Crystal; Space group; System; Theory; Result
FeHf2N2; I4/mmm, #139; -; DFT (PBEsol); "density of states N(E) averaged over approximately EF ± 0.4 eV 0.517 states/eV per atom; spin polarisation in the vicinity of the Fermi level -18.65 %; largest local spin magnetic moment μ_spin 0.252 μB"
Al4Ni2CoIr; R-3m, #166; -; DFT-LDA; "density of states N(E) averaged over approximately EF ± 0.4 eV 0.561 states/eV per atom; largest local spin magnetic moment μ_spin 0.000 μB"
Mo2W5Nb; C2/m, #12; -; DFT (PBEsol); density of states N(E) averaged over approximately EF ± 0.4 eV 0.481 states/eV per atom
In5FeSc; Pmmm, #47; substitutional Cr on the Fe site (Cr_{Fe}), 1-in-4 replacement; DFT (PBEsol); "density of states N(E) averaged over approximately EF ± 0.4 eV 0.528 states/eV per atom; spin polarisation in the vicinity of the Fermi level 1.51 %; net magnetic moment of the simulation cell (spin only) 1.525 μB; largest local spin magnetic moment μ_spin 2.889 μB"
Ga2AuMg2; C2/m, #12; substitutional Ag on the Mg site (Ag_{Mg}) (9-fold site), 1-in-12 replacement; DFT (r2SCAN); density of states N(E) averaged over approximately EF ± 0.4 eV 0.280 states/eV per atom
Al3AgCuSc; P63/mmc, #194; -; DFT-LDA; density of states N(E) averaged over approximately EF ± 0.4 eV 0.326 states/eV per atom
ZrMo2B4; C2/m; -; r2SCAN+SOC; density of states N(E) averaged over approximately EF ± 0.4 eV 0.344 states/eV per atom
AlAu4Pd; Amm2, #38; substitutional Ag on the Pd site (Ag_{Pd}), 1-in-6 replacement; DFT-LDA; density of states N(E) averaged over approximately EF ± 0.4 eV 0.334 states/eV per atom